r2SCAN-D4//ωB97X-D3(BJ) run on gas-phase dissociative ionization e⁻ + Hf(OMe)4(NCMe) → Hf(OMe)4⁺ + MeCN + 2 e⁻, NCMe: acetonitrile (remark: not checked against measurements) finished: thermochemical threshold energy at 0 K = 9.07 eV
ωB97M-V//ωB97X-D3(BJ) run on the gas-phase ion-pair formation e⁻ + RuCl3Br → RuCl3⁺ + Br⁻ + e⁻ (remark: not checked against measurements; a ground state's spin is unsure) finished: thermochemical threshold energy at 0 K = 8.29 eV